DFT-r2SCAN run on LiTaN2 (R-3m) finished: ρ = 8.61 g/cc, cohesive energy per atom = 6.01 eV per atom